NiCu9 in P-6m2, #187, +2% axial strain in the [11-20] direction / PBEsol / mean transverse strain: -0.607 %
Cu2SiPAs in P4mm, #99 / PBE / density: 5.228 g/cm³ / mean distance to the nearest neighbour: 2.490 Å / lattice constant a: 3.542 Å / lattice constant c: 6.611 Å / mean distance from the Si site to its 5 nearest neighbours: 2.553 Å